Compound  Space group  Case  Method  Remark  Result  expt.
ZrS  P-62m  -  GGA-PBEsol  -  DOS near E_F (about ±0.2 eV) 0.330 states/eV per atom; VRH shear modulus G 54.77 GPa; Young's modulus (Voigt–Reuss–Hill average) 143.9 GPa; c11 176.6 GPa; c12 108.9 GPa; c13 89.42 GPa  -
IrF4  Fdd2  +1% equibiaxial strain in (100)  DFT-LDA  -  DOS near E_F (about ±0.2 eV) 0.748 states/eV per atom; spin polarization P close to the Fermi level -82.87 %; largest atomic spin magnetic moment 0.632 Bohr magnetons  -
SrAu2Al2  P4/nmm  -  GGA-PBEsol  -  DOS near E_F (about ±0.2 eV) 0.436 states/eV per atom  -
Yb2PdAuSb2  P-4m2  -  GGA-PBEsol  doubtful: the average over energy may be far from the value at the Fermi level itself, and can even change the other way  DOS near E_F (about ±0.2 eV) 7.107 states/eV per atom  -
In2AsSb2P5  I-4m2  -  HSE06 hybrid DFT  -  DOS near E_F (about ±0.2 eV) 0.280 states/eV per atom  -
Zr6CuGa2  P-62m  -  MS1  -  DOS near E_F (about ±0.2 eV) 1.126 states/eV per atom  -
PbGe3  P3m1  on the lattice of SnGe3  GGA-PBEsol  -  DOS near E_F (about ±0.2 eV) 0.266 states/eV per atom  -
CuZr2Sb3  P-4m2  -  WC  -  DOS near E_F (about ±0.2 eV) 0.595 states/eV per atom  -
YFe2  Fd-3m  -  r2SCAN meta-GGA  -  DOS near E_F (about ±0.2 eV) 1.053 states/eV per atom; spin polarization P close to the Fermi level -70.81 %; largest atomic spin magnetic moment 2.506 Bohr magnetons  ordered moment = 1.77 μB (cubic, for Fe, from net magnetization and neutron Y moment)
Ce2GeCl2  P-3m1  at 2 GPa  rev-vdW-DF2  -  DOS near E_F (about ±0.2 eV) 2.664 states/eV per atom; spin polarization P close to the Fermi level 88.86 %; largest atomic spin magnetic moment 0.822 Bohr magnetons  -
CoNiSi2  Pmc21  -1% equibiaxial strain in (001)  GGA-PBEsol  -  DOS near E_F (about ±0.2 eV) 0.342 states/eV per atom; E_strained − E_unstrained 2.247 meV/atom; average of the two in-plane principal stresses (tension taken as positive) -2.943 GPa  -
Sc4SnTe3  Pm-3m  -  r2SCAN+SOC  -  DOS near E_F (about ±0.2 eV) 0.468 states/eV per atom  -